DFT results

When MnCeSe3 [P21/m] is calculated with DFT (r2SCAN), the spontaneous magnetization is 0.49 T and the spin polarization at the Fermi level is 96 %.
When AuBa4S3 [Pmmm] is calculated with r²SCAN+rVV10, the spontaneous magnetization is 0.015 T and the spin polarization at the Fermi level is 14 %.